Crystal  Case  Functional  Remark  Result
(101)-oriented α-cristobalite SiO2 with 4.9 single surface silanol groups per square nanometer  etch step (*NH)(*O)2SiF + CH3F(g) → (*NH)(*O)SiF2 + *OCH3 (CH3F breaking the Si-O back bond; NH in place of one of the site's O neighbours), periodic slab with a lateral area of 1.63 nm²  RPBE//r2SCAN+rVV10  not checked against measurements  E_ads = E(surface + reactant) − E(surface) − E(reactant) -0.06 eV; ΔE (separated reactants → product) 1.77 eV; reaction energy at the most favourable site found (product relative to separated reactants) 1.20 eV
clean Si(001)-2×1  reaction SiH2I2(g) → SiH2I* + I* (dissociative adsorption; the two halves go to neighbouring atoms of two dimers in one row) at whichever two nearby dimer atoms give the lowest path (bare Si and bare Si), 2.36 nm² cell  HSE06-D3(BJ)//r2SCAN+rVV10  not checked against measurements  adsorption energy before reaction, E(adsorbed) − E(separated) -1.08 eV; reaction energy relative to the separated reactants, product at the best site found -3.30 eV